Simulation summary

Within MACE-MPA-0 (machine-learned potential), C1 Fe2 Ge2 Y2 (C2/m) is found to have an incompressibility of 105 GPa.